Crystal, Space group, Method, Result
In3Cu2PdSc3, #189, DFT (r2SCAN), average Sc Bader charge 1.54 e; average Pd Bader charge -1.17 e; average Cu Bader charge -1.17 e; average In Bader charge -0.37 e
Bi5La6Te, #12, r²SCAN+rVV10, average La Bader charge 1.55 e; average Bi Bader charge -1.59 e; average Te Bader charge -1.37 e
AgHgSeCl, Pbam, r²SCAN+rVV10, average Ag Bader charge 0.44 e; average Hg Bader charge 0.54 e; average Se Bader charge -0.33 e; average Cl Bader charge -0.65 e
Zr2Mn5B4, Fmmm, DFT (r2SCAN), average Zr Bader charge 1.65 e; average Mn Bader charge 0.18 e; average B Bader charge -1.05 e
Cs4GeSiS6, #8, r²SCAN+rVV10, average Cs Bader charge 0.82 e; average Ge Bader charge 1.41 e; average Si Bader charge 2.66 e; average S Bader charge -1.23 e
AgNa2KBr4, #63, r²SCAN+rVV10, average K Bader charge 0.85 e; average Na Bader charge 0.88 e; average Ag Bader charge 0.41 e; average Br Bader charge -0.76 e
Pt2LuSi2, #139, DFT (r2SCAN), average Lu Bader charge 1.79 e; average Pt Bader charge -1.42 e; average Si Bader charge 0.52 e
Heusler InAu2Nd, -, DFT (r2SCAN), average Nd Bader charge 1.63 e; average Au Bader charge -1.00 e; average In Bader charge 0.37 e